First-principles data

At the MACE-MPA-0 (machine-learned potential) level, TaMn4PtC2 (space group Immm) shows a formation energy per atom of -0.24 eV/atom. At the LDA level, CdAlSbS (space group R3m) (remark: doubtful: it includes the strain energy of another functional's geometry) shows a formation energy per atom of -0.45 eV/atom. According to HSE06, CsBrF6 (space group R-3m) has a formation energy per atom of -1.46 eV/atom. At the SOGGA level, Sr2RuZnO6 (space group C2/m) (remark: doubtful: it includes the strain energy of another functional's geometry) shows a formation energy per atom of -1.90 eV/atom.